DFT results

r2SCAN+D4 predicts that monoclinic bismuth trisulfide (Bi$_{2}$S$_{3}$) (space group C2/m, #12) has a calculated minimum vertical gap between the valence and conduction bands of 1.55 eV. In the lab, Bi2S3 (Pnma) shows a smallest direct gap of 1.7 eV (electrodeposited film). HSE06 gives rhombohedral MgSe$_{2}$Zn (space group R3m, #160) a calculated minimum vertical gap between the valence and conduction bands of 2.67 eV.